Simulation summary

Formula; Symmetry; Functional; Remark; Hole conductivity effective mass (directional harmonic mean) [m0]
HfPtS4; P1; r2SCAN+D3(BJ); doubtful; 1.123